With DFT (PBEsol), we obtain for Ag6AsPS6 [R3] a hole effective mass (harmonic mean over directions) of 0.515 mₑ, a frequency of the highest optical mode at Γ in the computed cell of 422.1 1/cm and an alloy formation enthalpy from the R3c parent compounds Ag3AsS3 and Ag3PS3 of -0.506 meV per atom.
Calculations on a two-dimensional crystal of monoclinic Bi2STeI2 [Pm] (3 layers) with r2SCAN+D3(BJ) yield a hole effective mass (harmonic mean over directions) of 0.814 mₑ.
With DFT (PBEsol), we obtain for monoclinic Na9Ag3Sb4O16 [P2] a hole effective mass (harmonic mean over directions) of 2.236 mₑ.
With DFT (r2SCAN), we obtain for Sr4Zn2Sb3P [Cm] a hole effective mass (harmonic mean over directions) of 0.326 mₑ and an alloy formation enthalpy from the Ibam parent compounds Sr2ZnSb2 and Sr2ZnP2 of 21.37 meV per atom.
With DFT (r2SCAN), we obtain for monoclinic CdHg2ZnS4 [C2] a hole effective mass (harmonic mean over directions) of 0.230 mₑ.
With AK13, we obtain for tetragonal Mg5SSe4 [I-4] a hole effective mass (harmonic mean over directions) of 0.960 mₑ.
Calculations on Al3InBr12 [C2] with rev-vdW-DF2 yield a hole effective mass (harmonic mean over directions) of 1.356 mₑ and an alloy formation enthalpy from the C2/m parent compounds InBr3 and AlBr3 of 5.226 meV per atom.
With PBEsol+D3(BJ), we obtain for tetragonal Cs2TeCl4Br2 [I4/mmm] a hole effective mass (harmonic mean over directions) of 1.749 mₑ.
Calculations on monoclinic SiS2 [P2_1/c] with DFT (r2SCAN) yield a hole effective mass (harmonic mean over directions) of 1.510 mₑ.
Calculations on monoclinic KSnH [P2_1/m] with DFT (r2SCAN) yield a hole effective mass (harmonic mean over directions) of 0.495 mₑ.
With r2SCAN+rVV10, we obtain for rhombohedral CsRb3Sc4S8 [R3m] (remark: doubtful) a hole effective mass (harmonic mean over directions) of 0.582 mₑ.
Calculations on tetragonal Hf2Ni2AlSb [I-42d] with DFT (PBEsol) (remark: doubtful) yield a hole effective mass (harmonic mean over directions) of 0.657 mₑ.
Calculations on monoclinic BeMg2SeS2 [Cm] with DFT (PBEsol) yield a hole effective mass (harmonic mean over directions) of 0.634 mₑ.
Calculations on a two-dimensional crystal of monoclinic SnSSe [C2/c] (1 layer) with mBEEF yield a hole effective mass (harmonic mean over directions) of 0.662 mₑ.
Calculations on triclinic C7NH3Se [P1] with rVV10 (remark: doubtful) yield a hole effective mass (harmonic mean over directions) of 0.585 mₑ.
Calculations on Ca3MgHg4As4 [P1] with DFT (r2SCAN) (remark: doubtful: the gap is so narrow that the bands may be inverted) yield a hole effective mass (harmonic mean over directions) of 0.197 mₑ.
With rVV10, we obtain for a sheet of ZrBrCl [R3m] (1 layer) a hole effective mass (harmonic mean over directions) of 0.465 mₑ.
Calculations on a two-dimensional crystal of rhombohedral TiCl2 [R3m] (1 layer) with r2SCAN+D3(BJ) yield a hole effective mass (harmonic mean over directions) of 0.592 mₑ.
With r2SCAN+rVV10, we obtain for rhombohedral B4PAs2Sb [R3m] a hole effective mass (harmonic mean over directions) of 0.267 mₑ.
Calculations on Cs2La2SnPbF12 [P3] with DFT (r2SCAN) (remark: doubtful) yield a hole effective mass (harmonic mean over directions) of 6.116 mₑ.
Calculations on Hf3TiNi4Si4 [P-43m] with DFT (PBEsol) yield a hole effective mass (harmonic mean over directions) of 0.820 mₑ, a Hill shear modulus of 95.50 GPa, a VRH-averaged elastic modulus E of 240.8 GPa, a frequency of the highest optical mode at Γ in the computed cell of 360.5 1/cm, an alloy formation enthalpy from the F-43m parent compounds TiNiSi and HfNiSi of 9.555 meV per atom and a Hill-averaged Poisson ratio of 0.261.
Calculations on a sheet of Te2SeO7 [Pmn21] (1 layer) with rVV10 yield a hole effective mass (harmonic mean over directions) of 2.335 mₑ.
With r2SCAN+D3(BJ)+SOC, we obtain for monoclinic Ga5NPAs3 [Cm] (remark: doubtful: the gap is so narrow that the bands may be inverted) a hole effective mass (harmonic mean over directions) of 0.080 mₑ.
With DFT (r2SCAN), we obtain for orthorhombic CsAsS3 [Immm] (remark: doubtful) a hole effective mass (harmonic mean over directions) of 1.350 mₑ.
Calculations on tetragonal BeCdHg2Te4 [I-4] with DFT (PBEsol) yield a hole effective mass (harmonic mean over directions) of 0.106 mₑ, a Hill shear modulus of 18.35 GPa, a VRH-averaged elastic modulus E of 48.57 GPa, a frequency of the highest optical mode at Γ in the computed cell of 432.6 1/cm, an alloy formation enthalpy from the I-42m parent compounds BeCd3Te4 and BeHg3Te4 of 1.064 meV per atom and a Hill-averaged Poisson ratio of 0.323.
Calculations on monoclinic HfSe2 [C2/m] with AK13 yield a hole effective mass (harmonic mean over directions) of 0.368 mₑ.
Calculations on MgCdZn4O6 [C2/m] with HLE16 yield a hole effective mass (harmonic mean over directions) of 1.337 mₑ.
Calculations on tetragonal Cs2SnBr4I2 [I4/mmm] with DFT (r2SCAN) (remark: doubtful) yield a hole effective mass (harmonic mean over directions) of 1.038 mₑ.
With DFT (PBEsol), we obtain for rhombohedral BaSb2Ga2O7 [R32] a hole effective mass (harmonic mean over directions) of 1.272 mₑ.
With GLLB-SC, we obtain for monoclinic BeZn2TeSe2 [Cm] a hole effective mass (harmonic mean over directions) of 0.332 mₑ.
With r2SCAN+rVV10, we obtain for tetragonal RbCl2F [P4/mmm] (remark: doubtful) a hole effective mass (harmonic mean over directions) of 2.245 mₑ.
In the lab, CdGeAs2 (I-42d) shows a hole mass of 0.3 m_e (chalcopyrite, 300 K). With hybrid DFT (HSE06), we obtain for chalcopyrite CdGeAs2 a hole effective mass (harmonic mean over directions) of 0.076 mₑ.